Computed values

SevenNet-l3i5 (machine-learned potential) gives the tetragonal EuPtGe3(100) surface (space group #107) (slab thickness = 8.9 Å) a surface energy γ of 0.6 J/m2. GGA-PBEsol predicts that the tetragonal RhBi4(110) surface (space group #125) (slab thickness = 13.3 Å) has a surface energy γ of 0.6 J/m2.